rutile SnO2 in P42/mnm, tetragonal, complex of Ga at the Sn position and Sb at the Sn position, charge +1, spin 1/2, about Cs symmetry, nucleus: Sn with 6 O at 2.05 to 2.09 Å, 4.72 Å from the atom with the most spin, mean of 2 alike by DD-PBE0 on HSE06 geometries (remark: the isotropic part lacks core polarization) => Fermi contact term of the ¹¹⁹Sn hyperfine interaction 18.5 MHz, ¹¹⁹Sn dipolar hyperfine coupling T (A∥ = a_iso + 2T) -1.08 MHz